When tetragonal CaLa₂InO (space group P4/mmm, #123) is calculated with r2SCAN+rVV10, the N_3d(EF) of Ca in states/(eV·Ca atom) is 0.41, the N_5d(EF) of La in states/(eV·La atom) is 0.80, the N_4f(EF) of La in states/(eV·La atom) is 0.081, the N_5s(EF) of In in states/(eV·In atom) is 0.002, the N_5p(EF) of In in states/(eV·In atom) is 0.054 and the N_2p(EF) of O in states/(eV·O atom) is 0.028. We ran r2SCAN+rVV10 on monoclinic CrTe₅ (space group P2/m, #10) and found that its N_3d(EF) of Cr in states/(eV·Cr atom) is 0.14, its N_5s(EF) of Te in states/(eV·Te atom) is 0.014 and its N_5p(EF) of Te in states/(eV·Te atom) is 0.22. When cubic Bi₅Se₈ (space group F-43m, #216) is calculated with r2SCAN+rVV10, the N_6s(EF) of Bi in states/(eV·Bi atom) is 0.23, the N_6p(EF) of Bi in states/(eV·Bi atom) is 0.043 and the N_4p(EF) of Se in states/(eV·Se atom) is 0.78. We ran r2SCAN on tetragonal SrRhAuGa₂ (space group P4/nmm, #129) and found that its N_4d(EF) of Sr in states/(eV·Sr atom) is 0.35, its N_4d(EF) of Rh in states/(eV·Rh atom) is 0.29, its N_5d(EF) of Au in states/(eV·Au atom) is 0.13, its N_4s(EF) of Ga in states/(eV·Ga atom) is 0.059 and its N_4p(EF) of Ga in states/(eV·Ga atom) is 0.52.